a stack of monoclinic HfO2(001) between TaC(001) electrodes (interface 2) was studied in r²SCAN (remark: one small model of the interface), where its areal density of C-Hf bonds from electrode to oxide equals 3.0 per nm², its mean length of C-Hf bonds from electrode to oxide equals 2.36 Å, its areal density of Ta-Hf bonds from electrode to oxide equals 0.8 per nm², its mean length of Ta-Hf bonds from electrode to oxide equals 3.08 Å, its areal density of Ta-O bonds from electrode to oxide equals 8.3 per nm² and its mean length of Ta-O bonds from electrode to oxide equals 2.20 Å.